| crystal | symmetry | case | theory | mean atomic volume [Å³ per atom] |
|---|---|---|---|---|
| scandium lead antimonide (Sc2PbSb) | R-3m, #166 | - | PBEsol | 25.0 |
| Ca3Zn2Ga intermetallic | P4/mmm, #123 | biaxially strained by -1% in the (100) plane | r2SCAN+SOC | 24.1 |
| ordered Cd0.5Mg0.5Se | P4/mmm, #123 | - | MS2 | 21.6 |
| strontium magnesium platinum germanide (SrMgPtGe2) | I-4m2, #119 | biaxially strained by +0.75% in the (001) plane | HSE12 | 20.6 |